First-principles data

At the r2SCAN+rVV10 level, Ag2SiSe3 [#2] shows a calculated density of 5.90 g/cm^3, an energy above the lowest-energy combination of other phases of 22 meV/atom and a cohesive energy of 3.52 eV atom⁻¹.